Fd-3m LuRh2(100) on Cmc21 Ca3Ti2O7(100)
functional: r²SCAN+rVV10
shortest nearest-neighbour distance across the interface: 2.06 angstrom
interfacial dipole energy: 1.62 eV

P-3m1 MgI2(0001) on F-43m GaAs(111)A, fit 2
functional: r²SCAN+rVV10
work of separation (WoS): 0.287 J/m^2
shortest nearest-neighbour distance across the interface: 3.43 angstrom
interfacial dipole energy: -0.542 eV

Bi4Se3 (0001) on Cr (111)
functional: r²SCAN+rVV10
work of separation (WoS): 1.97 J/m^2
shortest nearest-neighbour distance across the interface: 2.77 angstrom
ΔΦ (Bi4Se3 relative to Cr): 0.424 eV

P4/mmm TiAlN2(001) [rock salt (100)] on I-42d AgAlSe2(103)
functional: r²SCAN+rVV10
shortest nearest-neighbour distance across the interface: 2.45 angstrom
interfacial dipole energy: -3.27 eV

RbLuS2 (0001) on BaHfN2 (001)
functional: r²SCAN+rVV10
work of separation (WoS): 0.280 J/m^2
shortest nearest-neighbour distance across the interface: 2.85 angstrom
interfacial dipole energy: -0.816 eV

As2Te3 (100)/MgB7 (001) stack
functional: r²SCAN+rVV10 with HSE06 band edges
valence band discontinuity ΔEv (positive if higher in As2Te3): 0.911 eV
conduction band discontinuity ΔEc (positive if higher in As2Te3): -0.577 eV

Immm Li2PdO2(001) on R-3m CdCl2(0001)
functional: r²SCAN+rVV10
work of separation (WoS): 0.251 J/m^2
shortest nearest-neighbour distance across the interface: 2.75 angstrom
interfacial dipole energy: -0.0511 eV

CaCN2 (01-12) on Rb2O (100)
functional: r²SCAN+rVV10
work of separation (WoS): 0.228 J/m^2
shortest nearest-neighbour distance across the interface: 3.07 angstrom
interfacial dipole energy: 0.228 eV

CdPSe3/SnSe2 vdW heterojunction
functional: r²SCAN+rVV10 with HSE06 band edges
conduction band discontinuity ΔEc (positive if higher in CdPSe3): 1.18 eV

PaC [Fm-3m]
functional: r2SCAN
mass density: 12.27 g/cm^3
energy above the convex hull of competing phases: -52 meV/atom
cohesive energy of the solid: 7.57 eV atom⁻¹
DOS(EF): 0.77 per eV per atom

LaMg3 (110) on CaF2 (110)
functional: r²SCAN+rVV10 with HSE06 band edges
remark: this method failed a lab check: a barrier's change between two metals on one substrate
φBn: 2.47 eV
φBp: 7.02 eV

junction between SrSnO3 and KNbO3, (001) orientation, at the in-plane lattice constant of KNbO3
functional: a dielectric-dependent hybrid+SOC
remark: this method failed a lab check: barrier for electrons
conduction band discontinuity ΔEc (positive if higher in KNbO3): -0.936 eV

P63/mmc MoS2(0001) on R-3 NaBiO3(0001)
functional: r²SCAN+rVV10 with HSE06 band edges
valence band discontinuity ΔEv (positive if higher in MoS2): 1.61 eV
conduction band discontinuity ΔEc (positive if higher in MoS2): 0.425 eV

Ta/AlSb (001) Schottky junction
functional: r²SCAN with HSE06 band edges
remark: this method failed a lab check: a barrier's change between two contacts on one III–V crystal; this method failed a lab check: a barrier's change between two nitrides or other such compounds on Si or Ge
φBn: 0.971 eV
φBp: 0.600 eV

Ni2Si (100) on SrWO4 (112)
functional: r²SCAN+rVV10
shortest nearest-neighbour distance across the interface: 1.92 angstrom
interfacial dipole energy: 0.857 eV

hexagonal C (0001) on SrAs (10-10)
functional: r²SCAN+rVV10
remark: this method failed a lab check: work of separation
work of separation (WoS): 0.524 J/m^2